First-principles data

* acetic acid attack in water that cleaves the In–As bond of an In(OH)₂(H₂O)-AsH₂ cluster used to model InAs, 3 further explicit waters, etchant at 1 mol/L, a path on which the metal first binds the new group: LC-ωPBE-D3(BJ)/SMD//B3LYP-D4 (remark: this method missed its lab check; the vibrations don't confirm a saddle; includes the metal's uptake of water; the metal may hold too few waters) G_rel of the 4th TS (In–As bond-breaking step, 25 °C, separated reactants as reference) 11.8 kJ/mol
* reaction in water of the HF₂⁻ anion with the silicon nitride model compound Si(NH₂)₂F-NHSiH₃ to break the Si–N bond, 6 further explicit waters, etchant at 1 mol/L, associative path: PBE0-D3(BJ)/SMD//B3LYP-D4 (remark: this method missed its lab check) G_rel of the 4th TS (Si–N bond-breaking step, 25 °C, separated reactants as reference) 19.2 kJ/mol, relative free energy of the product complex (PC) at 25 °C, with the sum of the isolated reactants set to zero -58.1 kJ/mol
* aqueous cleavage of the B-N bond of B(OH)2-NHBH2 (a cluster model of boron nitride) by HF with H3O⁺, 3 further explicit waters, etchant at 1 mol/L, its parts already together, associative path: ωB97M-V/C-PCM//B3LYP-D4 (remark: this method missed its lab check) ΔG(TS4) vs. separated reactants (B-N breaks, H transfer, 25 °C) 34.3 kJ/mol, relative free energy of the product complex (PC) at 25 °C, with the sum of the isolated reactants set to zero -9.0 kJ/mol
* Si-Si bond-breaking attack of HF₂⁻(aq) on the Si(OH)F₂-SiH₃ cluster model of silicon, 3 further explicit waters, etchant at 1 mol/L, associative path: ωB97M-V/C-PCM//B3LYP-D4 (remark: this method missed its lab check; in ωB97M-V/SMD it lies below a neighboring minimum, so is no barrier from that side) relative Gibbs energy of TS4 (hydrogen transfer, 25 °C, separated reactants taken as zero) 30.7 kJ/mol, ΔG(TS5) vs. separated reactants (2 H transfers, 25 °C) 29.2 kJ/mol
* reaction of H₃O⁺(aq) with the SiCN model cluster Si(CH₃)(NH₂)₂-NHSiH₃ that hydrolyzes the Si–N bond, 3 further explicit waters, etchant at 1 mol/L, associative path: ωB97M-V/C-PCM//B3LYP-D4 (remark: this method missed its lab check) G_rel of the 4th TS (Si–N bond-breaking step, 25 °C, separated reactants as reference) -40.7 kJ/mol, relative free energy of the product complex (PC) at 25 °C, with the sum of the isolated reactants set to zero -107.1 kJ/mol
* the aqueous cleavage of the Si-O bond of SiF3-OSi(OSiH3)3 (a cluster model of SiO2) by F⁻, 3 further explicit waters, etchant at 1 mol/L, associative path: PBE0-D3(BJ)/SMD//B3LYP-D4 (remark: this method missed its lab check) G_rel of the 4th TS (Si–O bond-breaking step, 25 °C, separated reactants as reference) 1.8 kJ/mol, relative free energy of the product complex (PC) at 25 °C, with the sum of the isolated reactants set to zero -26.2 kJ/mol
* the aqueous cleavage of the Si-N bond of Si(NH2)2F-NHSiH3 (a cluster model of silicon nitride) by HF, 3 further explicit waters, etchant at 1 mol/L, associative path: PBE0-D3(BJ)/SMD//B3LYP-D4 (remark: this method missed its lab check; in ωB97M-V/SMD it lies below a neighboring minimum, so is no barrier from that side) relative Gibbs energy of TS4 (hydrogen transfer, 25 °C, separated reactants taken as zero) -42.4 kJ/mol
* Si–O bond rupture in the Si(NH₂)₃-OSiH₃ cluster model of silicon oxynitride on reaction with H2O in aqueous medium, 3 further explicit waters, in pure water, associative path: LC-ωPBE-D3(BJ)/SMD//B3LYP-D4 (remark: this method missed its lab check) relative Gibbs energy of TS4 (Si-O bond forming, 25 °C, separated reactants = 0) 47.1 kJ/mol, G(INT4, adduct) − G(separated reactants) at 25 °C -19.0 kJ/mol, relative Gibbs energy of transition state 5 (Si–O scission, 25 °C, separated reactants = 0) 28.1 kJ/mol, relative free energy of the product complex (PC) at 25 °C, with the sum of the isolated reactants set to zero -22.2 kJ/mol
* aqueous cleavage of the Si-O bond of Si(CH(CH3)2)(OH)2-OSiH3 (a cluster model of a low-k film or a silane's monolayer) by HF with H3O⁺, 3 further explicit waters, etchant at 1 mol/L, its parts already together, associative path: LC-ωPBE-D3(BJ)/SMD//B3LYP-D4 (remark: this method missed its lab check; in ωB97M-V/SMD it lies below a neighboring minimum, so is no barrier from that side) G_rel of the 4th TS (Si–O bond-breaking step, 25 °C, separated reactants as reference) 49.9 kJ/mol
* Si-O bond breaking by HF₂⁻(aq) in SiO₂ modeled as a SiF₃-OSi(OH)₃ cluster, 3 further explicit waters, etchant at 1 mol/L, associative path: PBE0-D3(BJ)/SMD//B3LYP-D4 (remark: this method missed its lab check) G_rel of the 4th TS (Si–O bond-breaking step, 25 °C, separated reactants as reference) -17.6 kJ/mol, relative free energy of the product complex (PC) at 25 °C, with the sum of the isolated reactants set to zero -42.2 kJ/mol
* rupture of the Si–N linkage of Si(NHSiH₃)₂F–NHSiH₃ (a molecular model of silicon nitride) by HF and H₃O⁺ acting together in water, 3 further explicit waters, etchant at 1 mol/L, its parts already together, associative path: LC-ωPBE-D3(BJ)/SMD//B3LYP-D4 (remark: this method missed its lab check; in ωB97M-V/SMD it lies below a neighboring minimum, so is no barrier from that side) relative Gibbs energy of TS4 (hydrogen transfer, 25 °C, separated reactants taken as zero) -43.5 kJ/mol
* aqueous cleavage of the Sb-O bond of Sb(OH)2-OSb(OH)2 (a cluster model of the native oxide of a III-V compound of Sb) by F⁻, 3 further explicit waters, etchant at 1 mol/L, associative path: ωB97M-V/SMD//B3LYP-D4 (remark: this method missed its lab check; no saddle was found, so a constrained structure stands in for it; in ωB97M-V/SMD it lies below a neighboring minimum, so is no barrier from that side) G_rel of the 4th TS (Sb–O bond-breaking step, 25 °C, separated reactants as reference) 53.7 kJ/mol